First-principles data

Calculations on an As dangling bond with one As, one Ga and one In back-bond near the Al₂O₃/As-terminated In₀.₅Ga₀.₅As(001) interface (1.4 Å into the In0.5Ga0.5As from interface 2, the lower As-terminated (001) face of In0.5Ga0.5As against Al2O3, total charge 0, reaction: As-H + H2O → As-OH + H2) with HISS (remark: one path at one site in one model; an end point may not be fully relaxed; may include a change elsewhere in the stack; not checked against measurements) yield a product-state energy referenced to the isolated neutral passivated defect and gaseous H₂O of 0.84 eV.